{"formula": "rhombohedral molybdenum disulfide", "case": "substitutional F impurity at the S site (F_{S}), at the 3a Wyckoff position with 3 Mo nearest neighbours, average distance 2.40 Å", "xc": "DD-RSH-CAM", "remark": "this method missed its lab check on levels", "classical electron capture barrier for charge state +1 [eV]": 0.27}